{"compound": "BaCuGe", "space_group": "Pnma", "method": "r2SCAN meta-GGA", "ΔHf [eV/atom]": -0.42}